First-principles data

Q: What does transition-state theory on HSE06-D3(BJ)//r2SCAN+rVV10 give for the etch step (*O)3GeF + HF(g) → (*O)2GeF2 + *OH (HF breaking the Ge-O back bond; Ge in place of the reacting Si atom) on α-cristobalite SiO2(101) with 4.9 single silanols per nm² (1.63 nm² cell) (remark: r2SCAN+rVV10 missed its lab check on barriers; a lower path may exist)?
A: The log10 of the rate of crossing the barrier in s⁻¹ (from the gas at 1 Torr, per free site, 25 °C) is -11.5, the log10 of the rate of crossing the barrier in s⁻¹ (from the gas at 1 Torr, per free site, 250 °C) is -5.6, the log10 of the rate of crossing the barrier in s⁻¹ (from the gas at 1 Torr, per free site, 600 °C) is -2.3, the log10 of the rate constant of crossing the barrier in s⁻¹ (from the adsorbed state, 25 °C) is -11.3, the log10 of the rate constant of crossing the barrier in s⁻¹ (from the adsorbed state, 250 °C) is -1.2 and the log10 of the rate constant of crossing the barrier in s⁻¹ (from the adsorbed state, 600 °C) is 4.1.

Q: What does transition-state theory on RPBE//r2SCAN+rVV10 give for the etch step (*Ge)2(*GeF)SiF + HF(g) → (*Ge)(*GeF)SiF2 + *GeH (HF breaking the Si-Ge back bond; Ge in place of three of the site's Si neighbours) on fluorine-passivated Si(100)-2×1 surface with one fluorine atom on each dimer atom (periodic slab with a lateral area of 1.18 nm²) (remark: r2SCAN+rVV10 missed its lab check on barriers)?
A: The log10 of the rate of crossing the barrier in s⁻¹ (from the gas at 1 Torr, per free site, 25 °C) is -20.7, the log10 of the rate of crossing the barrier in s⁻¹ (from the gas at 1 Torr, per free site, 250 °C) is -10.6 and the log10 of the rate of crossing the barrier in s⁻¹ (from the gas at 1 Torr, per free site, 600 °C) is -5.1.